PBEsol gives Fe3N [P-6m2, no. 187] a longitudinal speed of sound in a polycrystal of 6.990 km/s, a transverse speed of sound in a polycrystal of 3.822 km/s and an elastic Debye temperature of 609.4 K.

r2SCAN gives Pd7Hg [Fm-3m, no. 225] a longitudinal speed of sound in a polycrystal of 4.263 km/s, a transverse speed of sound in a polycrystal of 1.852 km/s and an elastic Debye temperature of 249.2 K.

SevenNet-0 (machine-learned potential) gives Ti3HfO [Pm-3m, no. 221] a longitudinal speed of sound in a polycrystal of 5.186 km/s, a transverse speed of sound in a polycrystal of 1.607 km/s and an elastic Debye temperature of 219.4 K.

r2SCAN gives HfPdMn [I4mm, no. 107] (remark: not the ground state) a longitudinal speed of sound in a polycrystal of 4.268 km/s, a transverse speed of sound in a polycrystal of 2.215 km/s and an elastic Debye temperature of 287.4 K.

Experiment gives Rh (Fm-3m) a longitudinal speed of sound of 6190 m/s (fcc, 293 K), a transverse speed of sound of 3470 m/s, or 3.47 km/s and a Debye temperature of 480 K (fcc). PET-OMat-S (machine-learned potential) predicts that Rh [Fm-3m] has a longitudinal speed of sound in a polycrystal of 5.961 km/s, a transverse speed of sound in a polycrystal of 3.412 km/s and an elastic Debye temperature of 467.9 K.

MACE-MPA-0 (machine-learned potential) predicts that Cu4N [Pm-3m] (on the lattice of Co4N) has a longitudinal speed of sound in a polycrystal of 6.446 km/s, a transverse speed of sound in a polycrystal of 3.053 km/s and an elastic Debye temperature of 473.6 K.

SevenNet-l3i5 (machine-learned potential) gives Hf4Rh4Sb3As [P-43m, no. 215] a longitudinal speed of sound in a polycrystal of 4.355 km/s, a transverse speed of sound in a polycrystal of 1.999 km/s and an elastic Debye temperature of 244.9 K.

SOGGA predicts that Pb7SnSe8 [Fm-3m, no. 225] (on the lattice of Pb7SnS8) has a longitudinal speed of sound in a polycrystal of 3.821 km/s, a transverse speed of sound in a polycrystal of 1.994 km/s and an elastic Debye temperature of 226.9 K.

PET-OMat-S (machine-learned potential) gives elpasolite Cs2KInF6 [Fm-3m] a longitudinal speed of sound in a polycrystal of 3.408 km/s, a transverse speed of sound in a polycrystal of 1.858 km/s and an elastic Debye temperature of 223.6 K.

r2SCAN gives WIr2Co [Amm2] a longitudinal speed of sound in a polycrystal of 5.415 km/s, a transverse speed of sound in a polycrystal of 3.028 km/s and an elastic Debye temperature of 419.4 K.

MACE-MPA-0 (machine-learned potential) gives Fe6AlSnC2 [Fm-3m, no. 225] a longitudinal speed of sound in a polycrystal of 6.781 km/s, a transverse speed of sound in a polycrystal of 3.807 km/s and an elastic Debye temperature of 565.4 K.

PET-OMat-S (machine-learned potential) predicts that Ca6Cd2N [Fm-3m] has a longitudinal speed of sound in a polycrystal of 3.879 km/s, a transverse speed of sound in a polycrystal of 2.063 km/s and an elastic Debye temperature of 223.3 K.

PET-OMat-S+D3(BJ) (machine-learned potential) predicts that LiNbRuGe [F-43m, no. 216] (on the lattice of LiNbRuSi) has a longitudinal speed of sound in a polycrystal of 6.391 km/s, a transverse speed of sound in a polycrystal of 3.418 km/s and an elastic Debye temperature of 479.1 K.

PBEsol predicts that NaMnAsO4 [I-4, no. 82] (remark: doubtful) has a longitudinal speed of sound in a polycrystal of 4.129 km/s, a transverse speed of sound in a polycrystal of 2.131 km/s, an elastic Debye temperature of 284.1 K and a hole mass (harmonic mean over directions) of 6.344 m_e.

SevenNet-0 (machine-learned potential) gives Li3AsO4 [P-43n, no. 218] a longitudinal speed of sound in a polycrystal of 5.952 km/s, a transverse speed of sound in a polycrystal of 3.378 km/s and an elastic Debye temperature of 506.1 K.

MACE-MPA-0 (machine-learned potential) gives PbIn2O4 [Fd-3m, no. 227] (on the lattice of CaIn2O4) a longitudinal speed of sound in a polycrystal of 4.309 km/s, a transverse speed of sound in a polycrystal of 1.422 km/s and an elastic Debye temperature of 195.8 K.

MACE-MPA-0 (machine-learned potential) gives IrRu7 [Fm-3m, no. 225] a longitudinal speed of sound in a polycrystal of 6.978 km/s, a transverse speed of sound in a polycrystal of 4.153 km/s and an elastic Debye temperature of 566.8 K.

GFN1-xTB (tight binding) predicts that Rh7Si [Fm-3m] has a longitudinal speed of sound in a polycrystal of 5.363 km/s, a transverse speed of sound in a polycrystal of 2.906 km/s and an elastic Debye temperature of 399.4 K.

r2SCAN predicts that Nb2CoSb [P21/m] has a longitudinal speed of sound in a polycrystal of 5.279 km/s, a transverse speed of sound in a polycrystal of 2.831 km/s and an elastic Debye temperature of 361.6 K.

r2SCAN predicts that PtNi [P213, no. 198] (remark: doubtful: the cell is unstable against strain in DFT) has a longitudinal speed of sound in a polycrystal of 3.771 km/s, a transverse speed of sound in a polycrystal of 0.979 km/s and an elastic Debye temperature of 139.6 K.

r2SCAN gives CoPd2 [I4/mmm] a longitudinal speed of sound in a polycrystal of 4.915 km/s, a transverse speed of sound in a polycrystal of 2.513 km/s and an elastic Debye temperature of 349.1 K.

HSE06 predicts that SrIn [Cmcm, no. 63] has a longitudinal speed of sound in a polycrystal of 3.344 km/s, a transverse speed of sound in a polycrystal of 2.007 km/s and an elastic Debye temperature of 201.0 K.

SevenNet-l3i5 (machine-learned potential) gives Ru7Co [Fm-3m, no. 225] a longitudinal speed of sound in a polycrystal of 6.078 km/s, a transverse speed of sound in a polycrystal of 2.787 km/s and an elastic Debye temperature of 391.5 K.

MACE-MPA-0 (machine-learned potential) gives NaSrGeNbO6 [F-43m, no. 216] a longitudinal speed of sound in a polycrystal of 7.838 km/s, a transverse speed of sound in a polycrystal of 4.570 km/s and an elastic Debye temperature of 659.4 K.